* VCrMnAl (space group No. 216): r2SCAN formation energy -0.3 eV per atom
* Ti₆MoRh₅ (space group No. 65): r2SCAN formation energy -0.8 eV per atom
* NiRh4Si2 (space group R-3m): r2SCAN formation energy -0.6 eV per atom
* CsLiSnTe₂ (space group No. 12): r²SCAN+rVV10 formation energy -0.8 eV per atom
* ZrNiRhAl (space group F-43m): r2SCAN formation energy -0.8 eV per atom
* Ba₂YB₁₈ (space group No. 123): r2SCAN formation energy -0.5 eV per atom
* La₂MgCu (space group No. 123): r2SCAN formation energy -0.1 eV per atom
* Na₃Tl₃VI₈ (space group No. 166): r²SCAN+U+rVV10 formation energy -1.0 eV per atom